## Ge (#227), Pb_Ge at a Lomer edge dislocation, Burgers vector 1/2⟨110⟩, line along ⟨110⟩, glide plane (001), core structure: 5/7 ring, one defect per 16.1 Å of line
r2SCAN meta-GGA results
remark: the crystal between the cell's cores is strongly sheared
distance between Pb and its closest neighboring atom at the core, charge 0: 2.74 Å
Loewdin partial charge of the lead atom at the dislocation core, for overall defect charge 0: 0.17 e
separation between the most favourable binding site and the centre of the dislocation core in charge state 0: 2.8 Å
excess Voronoi cell volume in the defect-free core at its preferred segregation site (charge state 0): 22.3 %